Computed values

crystal & symmetry & case & theory & remark & result \\
\hline
(113)-oriented orthorhombic Cu$_2$HgGeTe$_2$S$_2$ surface & Fmm2 & outermost layer Cu, subsurface S and, on the other side, outermost layer Te, subsurface Ge & DFT (r2SCAN) & - & avg. surface energy γ$_s$ 0.30 J/m2; directionally averaged mean tensile surface stress f 0.1 N/m \\
orthorhombic magnesium niobate & Pbcn & W incorporated on the Nb sublattice & hybrid DFT (HSE06) & further charges may be stable & 300 K emission peak width (FWHM) for capture of a VBM hole by the 0 charge state 0.76 eV \\
monoclinic Mg$_2$CdSe$_3$ & Cc & Mg interstitial & hybrid DFT (HSE06) & further charges may be stable & (+2/+1) defect level above the top of the valence band 2.69 eV; (+2/+1) defect level below the bottom of the conduction band 0.19 eV; (+1/0) defect level above the top of the valence band 2.84 eV; (+1/0) defect level below the bottom of the conduction band 0.05 eV \\
monoclinic LiC$_2$O$_2$ & C2/m & Cl incorporated on the O sublattice, site 4h at 0 0.26 0.5, in the growth that favours it most & r²SCAN with HSE06 band edges & further charges may be stable & defect formation energy ΔH$_D$,q (q = +1, E$_F$ = E$_V$) 0.67 eV; defect formation energy ΔH$_D$,q (q = 0, E$_F$ = E$_V$) 1.73 eV; defect formation energy ΔH$_D$,q (q = -1, E$_F$ = E$_V$) 5.45 eV \\
(101)-oriented tetragonal Mn$_3$Co$_4$Ga surface & I4/mmm & outermost layer Ga, subsurface Co & DFT (r2SCAN) & - & vacuum work function 4.73 eV \\
monoclinic CaCdSn$_2$Se$_4$ & P2/m & Dy incorporated on the Ca sublattice & hybrid DFT (HSE06) & 4f levels left out & (+1/0) defect level above the top of the valence band 0.27 eV; (+1/0) defect level below the bottom of the conduction band 0.00 eV \\
(110)-oriented orthorhombic ZnAlCrS$_4$ surface & Imma & outermost layer half a layer of Zn, subsurface 2 S & DFT (r2SCAN) & - & occupied surface-state level above the bulk VBM 0.37 eV; mean in-plane tensile surface stress 0.2 N/m \\
(001)-oriented tetragonal AgCuHgSiSe$_4$ surface & I$\bar{4}$ & outermost layer Cu (out of AgCu), subsurface 2 Se, from the bulk band edges & DFT (r2SCAN) & - & ionization potential (IP) 5.01 eV \\
orthorhombic lead bromide iodide & Pnma & I interstitial & hybrid DFT (HSE06) & further charges may be stable & (+3/+2) defect level above the top of the valence band 0.22 eV; (+3/+2) defect level below the bottom of the conduction band 3.04 eV; (+2/+1) defect level above the top of the valence band 0.23 eV; (+2/+1) defect level below the bottom of the conduction band 3.02 eV; (+1/−1) defect level above the top of the valence band 1.98 eV; (+1/−1) defect level below the bottom of the conduction band 1.27 eV \\
(10$\bar{1}$4)-oriented rhombohedral CaMn(CO$_3$)$_2$ surface & R$\bar{3}$ & outermost layer O, subsurface O and CaMnC$_2$O$_2$, from the bulk band edges & hybrid DFT (HSE06) & - & electron affinity 1.07 eV \\
monoclinic Al$_2$Si$_2$O$_5$(OH)$_4$ & Cc & - & r²SCAN+rVV10 & - & layer exfoliation energy 33.3 meV/Å²; energy of exfoliation 45 meV per atom; exfoliation energy without layer relaxation 49.6 meV/Å²; ΔV$_{vac}$ across the monolayer 3.00 eV \\
(100)-oriented tetragonal Zr$_3$Ga$_2$ surface & P4/mbm & outermost layer Ga, subsurface Zr & DFT (r2SCAN) & - & vacuum work function 4.27 eV \\
(101)-oriented tetragonal NbRu surface & - & outermost layer NbRu, subsurface NbRu & DFT (r2SCAN) & - & outward relaxation of surface Ru atoms relative to the slab center -0.22 Å; outward relaxation of surface Nb atoms relative to the slab center 0.05 Å \\
monoclinic GaAlTe$_3$ & Cc & Si incorporated on the Ga sublattice, in the growth that favours it most & r²SCAN+rVV10 with HSE06 band edges & further charges may be stable & defect formation energy ΔH$_D$,q (q = +1, E$_F$ = E$_V$) 0.14 eV; defect formation energy ΔH$_D$,q (q = 0, E$_F$ = E$_V$) 1.26 eV; defect formation energy ΔH$_D$,q (q = -1, E$_F$ = E$_V$) 2.25 eV \\
double perovskite SFMO & #87 & (100) slab, a half layer of O termination above a half layer of O and Sr2FeMoO2 & DFT (r2SCAN) & - & vacuum work function 3.93 eV \\
(100)-oriented tetragonal Ba$_4$Zr$_3$TiO$_{12}$ surface & I4mm & outermost layer Ba$_4$O$_4$, subsurface Zr$_3$TiO$_8$, from the bulk band edges & hybrid DFT (HSE06) & - & electron affinity 0.24 eV \\
tilasite (CaMg(AsO$_4$)F) & - & Si incorporated on the As sublattice & r²SCAN with HSE06 band edges & further charges may be stable & emission FWHM at room temperature for electron capture in charge state 0 0.76 eV \\
hexagonal NbCrGe & P$\bar{6}$2m & dilute B incorporated on the Ge sublattice & DFT (r2SCAN) & - & heat of solution ΔH$_{sol}$ at the solubility limit 0.80 eV; volume change -13.2 Å³ per solute atom; impurity magnetic moment -0.2 Bohr magnetons \\
orthorhombic ordered Mg$_{0.5}$Zn$_{0.5}$S & Pmc2$_1$ & antisite Mg on the Zn sublattice & DD-RSH-CAM & further charges may be stable & (+2/0) defect level above the top of the valence band 0.13 eV; (+2/0) defect level below the bottom of the conduction band 4.67 eV \\
MgIr2O6 & P42/mnm & (110) surface, ending in 2 O over O & DFT (r2SCAN) & - & surface energy 1.31 J/m2 \\
rhombohedral octalithium plumbate & R$\bar{3}$ & antisite Pb on the Li sublattice, site 6c at 0 0 0.35 & r²SCAN with HSE06 band edges & further charges may be stable & ZPL energy for electron capture by the +2 charge state 2.05 eV; reorganisation energy λ for electron capture by a centre of charge +2 0.99 eV; mean energy of the phonons coupled to electron capture by a center of charge +2 60 meV; lower-bound estimate of the Huang–Rhys parameter S for electron trapping in charge state +2 16.4; classical electron capture barrier for charge state +2 0.29 eV; photoluminescence peak energy for radiative recombination of a conduction-band electron with the defect in charge state +2 1.07 eV \\
kesterite Ag$_2$ZnGeSe$_4$ & - & Se monovacancy, in the growth that favours it most & r²SCAN with HSE06 band edges & further charges may be stable & defect formation energy ΔH$_D$,q (q = +2, E$_F$ = E$_V$) 0.87 eV; defect formation energy ΔH$_D$,q (q = 0, E$_F$ = E$_V$) 1.54 eV \\
monoclinic IGZO & P2/m & Ga monovacancy neighboring W incorporated on the In sublattice, an ordered alloy & hybrid DFT (HSE06) & W_In–v_Ga can rearrange into a lower defect; W_In(+3) may not be converged; v_Ga(-1) can rearrange into a lower defect; v_Ga can rearrange into a lower defect & binding energy for (W$_\text{In}$-V$_\text{Ga}$)$^{••}$ formed from W$_\text{In}^{•••}$ + V$_\text{Ga}$′ (positive if bound) 1.60 eV \\
(10$\bar{1}$1)-oriented rhombohedral CuGeAsSe surface & R3m & outermost layer half a layer of Cu, subsurface As & DFT (r2SCAN) & - & vacuum work function 5.43 eV \\
B4C & Cm & H on C's site, site 2a at 0.57 0 0.92 & DD-RSH-CAM & - & emission FWHM at room temperature for electron capture in charge state 0 0.56 eV \\
AlVO4 & P-1 & interstitial H & r²SCAN with HSE06 band edges & - & (+1/0) defect level above the top of the valence band 3.26 eV; (+1/0) defect level below the bottom of the conduction band 1.46 eV \\
BaCa2MgSi2O8 & P-3 & (0001) surface, ending in half a plane of BaO2 over Si, from the bulk band edges & DFT (r2SCAN) & - & ionization potential (IP) 6.13 eV \\
Co$_{1.5}$Al$_{2.5}$C$_3$ & R$\bar{3}$m & randomly mixed alloy & DFT (r2SCAN) & One of its two starts of the spins gave no result, and may have been far lower, so its energies are only upper limits & E$_{form}$ 0.24 eV atom⁻¹ \\
tetragonal AgCu$_2$SbS$_4$ & I$\bar{4}$2m & H interstitial defect, in the growth that favours it most & r²SCAN with HSE06 band edges & further charges may be stable & defect formation energy ΔH$_D$,q (q = +1, E$_F$ = E$_V$) 0.83 eV; defect formation energy ΔH$_D$,q (q = 0, E$_F$ = E$_V$) 1.41 eV; defect formation energy ΔH$_D$,q (q = -1, E$_F$ = E$_V$) 1.89 eV \\
tetragonal K$_5$AgO$_2$S & P4/mmm & S monovacancy & r²SCAN+rVV10 with HSE06 band edges & further charges may be stable & number of unpaired electrons in the +2 charge state 0.00; number of unpaired electrons in the +1 charge state 1; number of unpaired electrons in the 0 charge state 0.00 \\
SrCaF4 & R-3m & Sr vacancy & r²SCAN with HSE06 band edges & further charges may be stable & ZPL energy for electron capture by the -1 charge state 7.19 eV; reorganisation energy λ for electron capture by a centre of charge -1 3.61 eV; mean energy of the phonons coupled to electron capture by a center of charge -1 46 meV; lower-bound estimate of the Huang–Rhys parameter S for electron trapping in charge state -1 79.0; classical electron capture barrier for charge state -1 0.89 eV; photoluminescence peak energy for radiative recombination of a conduction-band electron with the defect in charge state -1 3.58 eV \\
tetragonal ordered MgSe$_{0.2}$S$_{0.8}$ & I4/mmm & Se monovacancy, in the growth that favours it most & r²SCAN with HSE06 band edges & further charges may be stable & ΔH$_f$ (E$_F$ = E$_{VBM}$ + E$_g$/2) 0.44 eV \\